Simulation summary

WC predicts that Ga2Te3 (I41md) has a formation energy of -0.25 eV per atom. In the lab, Ga2Te3 (α, F-43m) shows a formation enthalpy of -239 kJ/mol.